Computed values

Within r2SCAN+U+rVV10, Sc2NiSbO6 [P-1, No. 2] is found to have a V/N of 12 A^3/atom.

the scandium indium oxide ScIn3O6 [C2, No. 5] was studied in r²SCAN, where its V/N equals 13 A^3/atom.

Within r²SCAN, Au6AlSi [C2] is found to have a V/N of 18 A^3/atom.

the calcium copper selenide Ca2CuSe3 [C2/m, No. 12] was studied in r²SCAN, where its V/N equals 24 A^3/atom.